DFT results

The V_Al–H complex in hexagonal AlNTi2 (P63/mmc, no. 194) (H coordinated by 3 Ti) was studied in r²SCAN, where its minimum H-Ti distance equals 1.93 Å and its H offset from the closest perfect-lattice Al position (a vacancy) equals 1.34 Å.